Computed values

At the HSE06 level, SrZrSbPO8 (space group Cm) (on the lattice of SrZrSbAsO8) shows a calculated E_gap of 4.72 eV.
According to GW (G₀W₀@r2SCAN), sodium pyrosilicate (space group P2/c, No. 13) has a calculated E_gap of 6.25 eV.